Calculated properties

At the hybrid DFT (HSE06) level, a vacancy on the B sublattice in h-boron nitride (total magnetization (μB): 1 for q = -2, 0 for q = -3, metastable minimum for q = -2) (remark: an unsure charge correction; one vibration describes it poorly; such values missed their lab check) shows a Huang–Rhys factor S for relaxation in charge state -2 from the geometry of charge state -3 of 40, a ħΩ (charge -2, -2/-3 configuration coordinate) of 31 meV, a Huang–Rhys factor S for relaxation in charge state -3 from the geometry of charge state -2 of 7.9, a ħΩ (charge -3, -2/-3 configuration coordinate) of 72 meV and a full width at half maximum of the emission band at 0 K for electron capture at charge -2 of 0.36 eV.
According to CCSD(T)//PBE0-D3(BJ), the gas-phase reaction CF2C(OH)CHC(CF3)OH → CF2CCHC(CF3)O + H2O (remark: the same calculation in ωB97M-V missed its lab check on main-group barriers) has an enthalpy of activation at 298 K for a single step of 191.3 kJ/mol.